Simulation summary

With GGA-PBEsol, we obtain for Sc2B3N5 (R3m) a density of 3.632 g/cm³, a mean distance to the nearest neighbour of 1.679 Å, a lattice constant a of 2.861 Å, a lattice constant c of 37.21 Å and a mean distance from the Sc site to its first shell of neighbours of 1.972 Å.
Calculations on Cs2SrSiO4 (P-3m1) with GGA-PBEsol yield a density of 5.397 g/cm³, a mean distance to the nearest neighbour of 2.380 Å, a lattice constant a of 3.349 Å, a lattice constant c of 14.11 Å and a mean distance from the Sr site to its 6 nearest neighbours of 2.457 Å.